DFT results

With r²SCAN+rVV10, we obtain for the band of the bend of OH bonded to Ga and In (the lower in wavenumber of 2 such; one mode per cell) at the reacting site after the step O-H* + TiCl4 → O-TiCl3* + HCl on a-InGaZnO4 terminated by OH at an areal density of 6.9 nm⁻² (supercell cross-section 1.2 nm²) (remark: not checked against measurements; one small patch, and a learned potential made the glass; the product may have lower forms) a surface-normal component of the infrared intensity per cell of 1.8 km/mol.
Calculations on the band of the skeletal bend at C bonded to Mo and O (mixed with the skeletal bend at Mo bonded to five C and O; torsion of OH bonded to Si; the 4th highest in wavenumber of 4 such; one mode per cell) at the reacting site after the step Mo(CO)6 → Mo(CO)5* + CO on hydroxylated α-cristobalite SiO2(101) (single silanols, 4.9 OH/nm²) (supercell cross-section 1.6 nm²) with PBEsol (remark: not checked against measurements; the product may have lower forms; less sure, as it couples to atoms that were held) yield a surface-normal component of the infrared intensity per cell of 0.3 km/mol.